First-principles data

[mBEEF] tetragonal Rh2RuTa (P4/mmm, no. 123): density of states within about 0.4 eV of the Fermi energy = 0.701 states/eV per atom
[DFT-HSE06] tetragonal ordered ZrCuGe0.5Si0.5P (P-4m2, no. 115), neutral P_Ge, 32-site supercell: density of states within about 0.4 eV of the Fermi energy = 0.167 states/eV per atom
[DFT-r2SCAN] tetragonal AgAuMg2Ba (I4mm, no. 107), Y_Ba, 1-in-5 replacement: density of states within about 0.4 eV of the Fermi energy = 0.512 states/eV per atom
[DFT-PBEsol] cubic iron (Fm-3m, no. 225), Ir_Fe, 1-in-27 replacement (remark: doubtful): density of states within about 0.4 eV of the Fermi energy = 1.458 states/eV per atom, spin polarisation of the electronic states near the Fermi level = -1.45 %, largest atomic spin magnetic moment = 1.433 μB
[DFT-r2SCAN] tetragonal Fe2EuBaO5 (P4/mmm, no. 123), neutral O_i, 36-site supercell (remark: not the ground state): density of states within about 0.4 eV of the Fermi energy = 0.496 states/eV per atom, spin polarisation of the electronic states near the Fermi level = -0.88 %, total spin moment m_s of the cell = 61.46 μB, largest atomic spin magnetic moment = 6.352 μB
[DFT-HSE06] AlB2-type Ga2Ba: density of states within about 0.4 eV of the Fermi energy = 0.448 states/eV per atom
[DFT-r2SCAN] hexagonal Yb5Si3 (P63/mcm, no. 193) (remark: doubtful): density of states within about 0.4 eV of the Fermi energy = 7.831 states/eV per atom
[r2SCAN+D3(BJ)-ATM] monoclinic Pt2VSe4Te2 (C2/m, no. 12), neutral Cu_i, 27-site supercell: density of states within about 0.4 eV of the Fermi energy = 0.316 states/eV per atom, spin polarisation of the electronic states near the Fermi level = 32.55 %, total spin moment m_s of the cell = 5.409 μB, largest atomic spin magnetic moment = 1.796 μB
[DFT (LDA)] LaNi2Si2 (P4/nmm), neutral Si-on-Ni antisite (4-fold site), 30-atom cell: density of states within about 0.4 eV of the Fermi energy = 0.525 states/eV per atom
[DFT-HSE06] WC-type ruthenium monoboride, In_Ru, 1-in-18 replacement: density of states within about 0.4 eV of the Fermi energy = 0.220 states/eV per atom
[DFT-r2SCAN] Mg2HfPt3 (P-3m1): density of states within about 0.4 eV of the Fermi energy = 0.444 states/eV per atom
[DFT-PBEsol] trigonal Sn3Mg6Ba2 (P31m, no. 157), Ca_Mg (7-fold site), 1-in-18 replacement: density of states within about 0.4 eV of the Fermi energy = 0.396 states/eV per atom
[r2SCAN+D3(BJ)] Ba4Ru3O10 (Cmce), P substituting for O (site 1 of 4), 1 in 20: density of states within about 0.4 eV of the Fermi energy = 0.363 states/eV per atom, spin polarisation of the electronic states near the Fermi level = -39.27 %, total spin moment m_s of the cell = 4.993 μB, largest atomic spin magnetic moment = 0.828 μB
[rVV10] tetragonal Pd9WMg2 (P4/mmm, no. 123): density of states within about 0.4 eV of the Fermi energy = 0.693 states/eV per atom
[DFT (LDA)] orthorhombic Cu3Pd4Pt (Pmma, no. 51): density of states within about 0.4 eV of the Fermi energy = 0.928 states/eV per atom
[r2SCAN+SOC] HfZr5NbN7 (R3m), neutral Zr vacancy (site 1 of 5), 42-atom cell: density of states within about 0.4 eV of the Fermi energy = 0.303 states/eV per atom
[r2SCAN+D3(BJ)-ATM] monoclinic Zn8CuHf3 (Cm, no. 8): density of states within about 0.4 eV of the Fermi energy = 0.567 states/eV per atom
[mBEEF] hexagonal Al5Rh2 (P63/mmc, no. 194), Ge_Al (next to 6 Al and 6 Rh), 1-in-20 replacement: density of states within about 0.4 eV of the Fermi energy = 0.218 states/eV per atom
[DFT-PBEsol] rhombohedral Cu2NiMg4 (R-3m, no. 166), neutral Cu_i, 28-site supercell: density of states within about 0.4 eV of the Fermi energy = 0.380 states/eV per atom
[DFT-r2SCAN] Hf3Nb4C2N5 (P1): density of states within about 0.4 eV of the Fermi energy = 0.327 states/eV per atom
[r2SCAN+SOC] tetragonal CuAg2 (P4/nmm, no. 129): density of states within about 0.4 eV of the Fermi energy = 0.277 states/eV per atom
[DFT-r2SCAN] rhombohedral RhRuSr2O6 (R-3, no. 148): density of states within about 0.4 eV of the Fermi energy = 0.212 states/eV per atom, spin polarisation of the electronic states near the Fermi level = -25.64 %, largest atomic spin magnetic moment = 1.824 μB
[DFT-r2SCAN] WC-type molybdenum mononitride (P-6m2, no. 187), Br_N, 5.56% Br-doped: density of states within about 0.4 eV of the Fermi energy = 0.544 states/eV per atom
[GAM] trigonal Zr5Te6 (P-3m1, no. 164): density of states within about 0.4 eV of the Fermi energy = 0.594 states/eV per atom
[vdW-DF-C09] hexagonal Al2Ni4ZrSc (P-6m2, no. 187): density of states within about 0.4 eV of the Fermi energy = 0.660 states/eV per atom
[DFT-r2SCAN] cubic Cu4AuGd (F-43m, no. 216), Zn_Cu, 1-in-16 replacement: density of states within about 0.4 eV of the Fermi energy = 0.441 states/eV per atom, spin polarisation of the electronic states near the Fermi level = -7.80 %, total spin moment m_s of the cell = 28.88 μB, largest atomic spin magnetic moment = 6.824 μB
[DFT-r2SCAN] hexagonal dinickel germanide (P-62m, no. 189), neutral V_Ge (site 1 of 2), 27-site supercell: density of states within about 0.4 eV of the Fermi energy = 0.714 states/eV per atom
[DFT-PBEsol] Pt3Ge2 (Cmcm), Ta substituting for Ge (7-fold site), 1 in 12: density of states within about 0.4 eV of the Fermi energy = 0.380 states/eV per atom
[r2SCAN+SOC] tetragonal FeRuLaP2 (I-4m2, no. 119), Hf_La, 1-in-5 replacement: density of states within about 0.4 eV of the Fermi energy = 0.496 states/eV per atom
[DFT-r2SCAN] tetragonal CrMo2W (P4/mmm, no. 123), Fe_Cr, 1-in-8 replacement (remark: doubtful: the cells may be in different spin or electronic states, so their differences needn't come from the stated change): density of states within about 0.4 eV of the Fermi energy = 0.567 states/eV per atom, spin polarisation of the electronic states near the Fermi level = 8.64 %, total spin moment m_s of the cell = 4.072 μB
[r2SCAN+SOC] tetragonal Pd6ScSb (P4/mmm, no. 123), As_Sb, 1-in-4 replacement: density of states within about 0.4 eV of the Fermi energy = 0.438 states/eV per atom
[r2SCAN+SOC] rhombohedral InZr4Te8 (R-3m, no. 166): density of states within about 0.4 eV of the Fermi energy = 0.412 states/eV per atom